Calculations on YSc₂AlN₄ (I4/mmm) with DFT (PBEsol) (remark: doubtful: the gap is so narrow that the bands may be inverted) yield an effective mass of electrons of 0.22 mₑ.
Calculations on ordered AlP₀.₂₅As₀.₇₅ (Pmm2) with DFT (PBEsol) yield an effective mass of electrons of 0.30 mₑ.
With DFT (PBEsol), we obtain for Zn3STe2 (C222) (+2.4% biaxial strain in the (001) plane, other dimensions held) an effective mass of electrons of 0.09 mₑ.
With DFT-LDA, we obtain for SrSe (Fm-3m) (+3.6% shear strain between [001] and [110]) (remark: doubtful) an effective mass of electrons of 0.36 mₑ.
Calculations on YLuO₃ (P3m1) ((0001)-plane biaxial strain: -1.5%) with DFT (PBEsol) yield an effective mass of electrons of 0.46 mₑ.
Calculations on niobia (Pmmn) ((010)-plane biaxial strain: +2.25%) with r2SCAN+rVV10 yield an effective mass of electrons of 0.83 mₑ. Experiment gives Nb2O5 (α) an electron mass of 4 m_e (oxygen-deficient, n-type, Seebeck effect).
Calculations on ordered PbHf₀.₅Ti₀.₅O₃ (Pmm2) with DFT (PBEsol) (remark: doubtful) yield an effective mass of electrons of 1.02 mₑ.
With DFT (PBE), we obtain for Ba₃HfTi₂O₉ (Amm2) (+2% uniaxial deformation along [001], cell otherwise fixed) an effective mass of electrons of 0.94 mₑ.
Calculations on MgCdZn2S4 (P3m1) with DFT (PBE) yield an effective mass of electrons of 0.18 mₑ.
With PBE+D3(BJ), we obtain for ordered WSe₁.₅S₀.₅ (Cm) ((100)-plane biaxial strain: -3%) (remark: doubtful) an effective mass of electrons of 0.40 mₑ.
With r2SCAN+rVV10, we obtain for Ba₂ScNbO₆ (P4/mmm) an effective mass of electrons of 0.46 mₑ.
With DFT (PBE), we obtain for pyrophanite (manganese(II) titanate) (R3̄) (remark: doubtful) an effective mass of electrons of 2.41 mₑ.